Calculated properties

At the r2SCAN+rVV10 level, the 119Sn Mössbauer resonance in orthorhombic Tl2Ag2SnTe4 in Fmm2 shows an isomer shift against CaSnO3 or SnO2 (Sn) of 1.91 mm/s, a quadrupole splitting (Sn) of 0.11 mm/s, a field gradient Vzz (Sn) of -1.25 ×10²¹ V/m² and a field gradient's asymmetry (Sn) of 0.65.

According to r2SCAN+rVV10, the 119Sn Mössbauer resonance in tetragonal InSn2I5 in I4/mcm has an isomer shift against CaSnO3 or SnO2 (Sn) of 3.81 mm/s, a quadrupole splitting (Sn) of -0.83 mm/s, a field gradient Vzz (Sn) of 9.41 ×10²¹ V/m² and a field gradient's asymmetry (Sn) of 0.59.